the (CH₃)₃CNH₂ adsorbate on the Si termination of hexagonal MoSi₂(101̄1) was studied in detailed balance with unit sticking on optB88-vdW//rev-vdW-DF2 (remark: the same calculation in rev-vdW-DF2 missed its lab check on binding energies), where its base-10 logarithm of the desorption rate constant in s⁻¹ at 200 °C equals 5.0, its base-10 logarithm of the desorption rate constant in s⁻¹ at 300 °C equals 7.2 and its base-10 logarithm of the desorption rate constant in s⁻¹ at 400 °C equals 8.6.

O at the Σ11 (332)[1-10] symmetric tilt grain boundary in bcc Mo (substituting for Mo 0.9 Å from the boundary plane, one solute atom per 0.93 nm²) was studied in r2SCAN (remark: this method missed its lab check; the solute relaxes over 1 Å off that site), where its energy change on moving the solute from an interstitial site in bulk Mo to the segregation site equals -1.14 eV.

Within r²SCAN+rVV10, tetragonal (P42/nmc) Hf0.5Zr0.5O2 with Ti on 6.25% of the cation sites (clamped to the polar phase's (001) plane at 0% biaxial strain, in its own lowest orientation, one quasi-random Hf15Zr15Ti2O64 cell) is found to have a V per cation of 33.30 Å^3 and a σ_∥ (mean in-plane stress, tensile positive) of -0.8 GPa.

Within r2SCAN, an O vacancy occupied by a single H atom in amorphous In-Ga-Zn-O (In:Ga:Zn = 2:1:2) (remark: a learned potential made the glass; not checked against measurements) is found to have a reaction energy per H for filling the vacancy with H from H₂(g), standard deviation over sites (q = 0 empty, q = +1 filled, E_F at CBM) of 0.23 eV and a reaction energy per H for filling the vacancy with H from H₂(g), standard deviation over sites (q = +2 empty, q = +1 filled, E_F at CBM) of 0.54 eV.

Within r2SCAN, a native Al interstitial in RhAl (rhodium aluminide) [Pm3̄m] (remark: not checked against measurements) is found to have an effective E_f of the defect in stoichiometric material at 300 °C of 7.95 eV.

the reaction Rh(CH2CHCHCH2)(Cp)* + H* → Rh(CH2CHCHCH2)* + CpH* on Rh(211) was studied in r²SCAN+rVV10//rev-vdW-DF2 (remark: this method puts whole depositions too far uphill; the slab's lower magnetic state isn't used), where its ΔE_rxn (species adsorbed separately) equals -0.81 eV.

Within HSE06, interstitial H near the interface of amorphous HfO2 on amorphous In3GaZn2O8 (3.6 Å into the amorphous In3GaZn2O8 from interface 2, bonded to 1 O at charge +1, bonded to 1 In at charge -1) (remark: one site in one model) is found to have a net magnetic moment (spin only) in charge state +1 of 0.00 μB, a H–O bond length, the shortest bond of the H atom, in charge state +1 of 0.969 angstrom and an IAO partial charge on H (charge state +1) of 0.38 e.

A Cl atom (bonded to Si; one of 2 alike) of intact adsorbed Si2Cl6 on bare (110) face of RuAl (θ = 1.00 nm⁻²) was studied in r²SCAN on r²SCAN+rVV10 geometries (remark: at best metastable, as a reacted form is lower; a charge-transfer final state, so the main line may lie higher), where its final-state partial charge on Cl from Bader analysis, including the charge of the core hole equals -0.10 e and its Bader electrons gained by the adsorbate upon core-hole creation (overestimates the charge transfer) equals 0.85.

Within PBE0-D3(BJ), the gas-phase reaction Hf(NEt2)4 + NH3 → Hf(NH2)(NEt2)3 + HNEt2 (remark: not checked against measurements; the barrier from the reactants' complex may be much higher) is found to have an enthalpy of activation at 298 K (one step, relative to separated reactants) of 10.9 kJ mol⁻¹ and an entropic term ΔS‡ of the one-step barrier at 298 K and 1 bar, measured from separated reactants of -168 J/(mol K).

Within r²SCAN+rVV10, the reaction FC6H4NH2 → C6H5FN* + H* (by N-H scission) on bare (110) face of tungsten (cell footprint 1.13 nm²) is found to have a QTAIM charge of the reacting W atom at the transition state of 0.28 e, a QTAIM charge of the reacting N atom at the transition state of -1.19 e and a QTAIM charge of the reacting H atom at the transition state of 0.02 e.

the gas-phase dissociation SnMeCl3⁻ → SnMeCl2 + Cl⁻ was studied in ωB97M-V//ωB97X-D3(BJ) (remark: not checked against measurements), where its ΔE of dissociation at 0 K equals 1.95 eV.

Within scalar-relativistic r²SCAN, a two-atom system of uncharged As and Pb in free space (lowest-lying state found, measured from the free-atom dissociation limit) (remark: not checked against measurements) is found to have an interaction potential at an internuclear distance of 0.35 Å of 9313.8 eV, an interaction potential at an internuclear distance of 0.4 Å of 6435.3 eV, an interaction potential at an internuclear distance of 0.45 Å of 4549.2 eV, an interaction potential at an internuclear distance of 0.5 Å of 3244.3 eV, an interaction potential at an internuclear distance of 0.6 Å of 1730.8 eV and an interaction potential at an internuclear distance of 0.7 Å of 999.0 eV.

V_O near the Al₂O₃/4H-SiC(0001) interface (interface 1, 4H-SiC (0001) (Si face)/amorphous Al₂O₃, d = 3.4 Å into the Al₂O₃, site bonded to 3 Al atoms) was studied in r2SCAN (remark: one site in one model; a metastable level in HSE06; includes a wider rearrangement of the stack; not converged with the cell's size; a lower structure may be missing; the same calculation in HSE06 missed its lab check), where its Fermi level above the 4H-SiC VBM at which charge states +2 and +1 have equal formation energy equals 2.56 eV.

Within CCSD(T)//ωB97X-D3(BJ), the splitting of a free ReOCl₂ molecule into neutral ReOCl and Cl fragments (remark: not checked against measurements; some of this molecule's thresholds have a large triples correction) is found to have an energy required to break the bond at T = 0 K of 4.26 eV.

Within DD-RSH-CAM, Pt incorporated on the Si sublattice in alpha-quartz silicon(IV) oxide [P3₂21] (remark: a further charge may be stable) is found to have a minimum stable charge q_min of -4 e.

Ta incorporated on the Ga sublattice in ZnInGaO₄ (IGZO) [R3m] (ordered model, q = +2, n_def = 1×10²⁰ cm⁻³, without phonon-carrier scattering) was studied in PBEsol (partly with r²SCAN force constants) + T-matrix and Boltzmann transport (remark: the same calculation in r2SCAN missed its lab check on dopants that give free carriers; the defect's scattering is probably a little low; the real, disordered material conducts heat much less well), where its defect contribution to the mean phonon scattering rate at 0.5 THz equals 0.031 ns⁻¹, its defect contribution to the mean phonon scattering rate at 1 THz equals 0.55 ns⁻¹, its defect contribution to the mean phonon scattering rate at 1.5 THz equals 3.7 ns⁻¹, its defect contribution to the mean phonon scattering rate at 2 THz equals 21 ns⁻¹, its defect contribution to the mean phonon scattering rate at 3 THz equals 54 ns⁻¹ and its defect contribution to the mean phonon scattering rate at 4 THz equals 58 ns⁻¹.

A surface O atom (bonded to 3 Hf; 3.9 Å below the adsorbate-free surface's top heavy atom) beside reacted HCl (split into Cl (on Hf) and H (on O)) on non-crystalline HfO₂ carrying 6.7 OH per nm² of surface (θ = 0.84 nm⁻²) was studied in PBEsol ΔSCF on r²SCAN+rVV10 geometries (remark: its lab check passed, but had no case like this; one small patch, and a learned potential made the glass; other products may be lower), where its O 1s binding energy (referenced to the vacuum level of the adsorbate-free surface, calibrated to one measured line) equals 534.40 eV and its XPS chemical shift of O 1s from the substrate component equals -0.11 eV.

the gas-phase dissociative ionization e⁻ + EtPO3H2 → CH3CH2P(O)OH + OH⁺ + 2 e⁻ (parent molecule: ethylphosphonic acid) was studied in B2GP-PLYP-D3(BJ)//ωB97X-D3(BJ) (remark: not checked against measurements), where its thermodynamic energy threshold E_thr at 0 K equals 17.96 eV.

Within ωB97M-V//PBE0-D3(BJ), the gas-phase reaction SnH3(NEtMe) → SnH4 + MeN=CHMe (remark: not checked against measurements) is found to have a ΔH^‡(298 K), single step of 249.9 kJ mol⁻¹, a Gibbs free energy of activation at 298 K and 1 bar (one step) of 252 kJ mol⁻¹, a Gibbs free energy of activation at 500 K and 1 bar (one step) of 253 kJ mol⁻¹ and a Gibbs free energy of activation at 700 K and 1 bar (one step) of 253 kJ mol⁻¹.

the gas-phase dissociative ionization e⁻ + PH2Ph → PH2⁺ + Ph + 2 e⁻ was studied in r²SCAN-D4//ωB97X-D3(BJ) (remark: not checked against measurements), where its thermodynamic energy threshold E_thr at 0 K equals 13.36 eV.

the H-decorated •Ge≡Ge_3 center in the near-interface region of a HfO₂/Ge(001) stack (0.6 Å from the bottom HfO₂/Ge(001) interface (interface 2), on the Ge side) was studied in r2SCAN (remark: one site in one model; a lower structure may be missing; not checked against measurements), where its passivation reaction energy ΔE_r (products minus reactants, H₂ molecules as the atom reservoir, E_F at mid-gap of Ge) equals -0.43 eV.

CH₃CN on Al/Co-terminated CoAl(110) was studied in r²SCAN+rVV10//rev-vdW-DF2 (remark: the same calculation in rev-vdW-DF2 missed its lab check; the slab's lower magnetic state isn't used), where its energy of adsorption (negative = exothermic) equals -2.52 eV and its formation energy relative to CH₄(g), NH₃(g) and H₂(g) equals 1.31 eV.

Me-amd adsorbed on Si-terminated MnP-type RhSi(011) (axes b < a < c) (Me-amd: N,N'-dimethylacetamidinate) was studied in rev-vdW-DF2 (remark: this method missed its lab check), where its formation energy relative to CH₄(g), NH₃(g) and H₂(g) equals 2.61 eV.

Within r²SCAN-D4//ωB97X-D3(BJ), the gas-phase dissociative ionization e⁻ + Ir(CO)(PMe3) → Ir(PMe3) + CO⁺ + 2 e⁻ (remark: not checked against measurements) is found to have a thermodynamic energy threshold E_thr at 0 K of 16.43 eV.

Within B2GP-PLYP-D3(BJ)//ωB97X-D3(BJ), the gas-phase ion-pair formation e⁻ + SiF2Cl2 → SiF2Cl⁺ + Cl⁻ + e⁻ (remark: not checked against measurements) is found to have a thermodynamic energy threshold E_thr at 0 K of 9.87 eV.

Within rev-vdW-DF2, one antimony atom incorporated on the tantalum sublattice of Al₃Ta at 4.0 Å below the aluminum-terminated (110) face (Sb shifts off the site during geometry optimization) is found to have a height h of Sb above the top atoms of the bare surface of -2.95 angstrom, a Sb off-centering distance of 1.02 angstrom, a nearest Sb–Al separation of 2.76 angstrom, a nearest Sb–Ta separation of 3.13 angstrom, a Sb Bader charge of -1.25 e and a maximum host-atom displacement Δr_max of 0.90 angstrom.

Within ωB97X-D3(BJ), gaseous Mn(allyl) (name: (allyl)manganese) is found to have a Mn–C distance (center to ligand) of 2.305 angstrom.

Within transition-state theory on r²SCAN+rVV10, the reaction [C6H15O3Si]* + Ru(chd)(CO)3 → [C6H15O3Si]Ru(chd)(CO)2* + CO (Ru(chd)(CO)3 = tricarbonyl(1,3-cyclohexadiene)ruthenium) at a full inhibitor layer of trimethoxy(propyl)silane (bound by Si(nPr)(OMe)3 → SiC6H15O3* + ½ H2; 1.9 per nm²) on bare (0001) face of ruthenium (1.57 nm² slab cell, gas phase at 10 Pa) (remark: not checked against measurements; with estimated vibrations) is found to have a log10 of the first-order pre-exponential factor for reaction of the adsorbed species in s⁻¹ at 250 °C of 10.2 and a log10 of the rate constant from the adsorbed state in s⁻¹ at 250 °C of -8.6.

Within r²SCAN + Boltzmann transport with electron-phonon scattering, Rh2As [Fm-3m] (remark: this method missed its lab check on Hall coefficients for a constant mean free path) is found to have a low-field Hall coefficient R_0 at T = 295 K of 2.76 ×10⁻¹⁰ m³/C and a 295 K carrier Hall mobility (phonon scattering only) of 62 cm2/V·s.

An O atom (bonded to 2 In and 2 Zn; 3.01 Å from the defect) at an O vacancy holding two H (charge 0; as two H on metals; the missing O was bonded to 1 In and 3 Zn; nearest metals Zn at 2.1 Å, Zn at 2.1 Å, Zn at 2.3 Å, In at 2.3 Å and Zn at 3.2 Å) in amorphous In-Zn mixed oxide with a molar In-to-Zn ratio of 1:3 was studied in r2SCAN (remark: not checked against measurements; a learned potential made the glass; with the core hole its sign may differ), where its initial-state O 1s core-level shift (CLS) from the mean O binding energy in the defect-free film equals 0.17 eV and its O 1s BE shift (initial state only, same atom, defective minus pristine) equals 0.04 eV.

Within ωB97M-V/SMD//B3LYP-D4, the first intermediate in the aqueous oxidation of the Ge-S bond of GeH2(OH)-SGeH3 (a cluster model of GeS2) by H2O2 (3 further explicit waters, etchant at 1 mol/L, multistep oxidation; at this point: with the bond whole after the oxidant has split) is found to have a WBI(Ge–S_leaving) of 0.66, a q_IAO(central Ge) of 0.92 e and a charge of the departing S atom in the intrinsic atomic orbital basis of 0.37 e.

Within RPBE//PBE0-D3(BJ), the gas-phase reaction BHF2 → BF + HF (remark: the same calculation in ωB97M-V missed its lab check on main-group barriers) is found to have a ΔH‡_298 (single step) of 381.4 kJ mol⁻¹.